Calculated properties

compound & system & functional & remark & switching barrier [meV per 4-atom cell] \\
\hline
SnS-type monolayer of SnSiS$_2$ (Si and S above, Sn and S below) & uniform polarization reversal at fixed lattice & r2SCAN & not checked against measurements; the gap closes away from the polar form, so it's sensitive to the k-mesh & 912.08 \\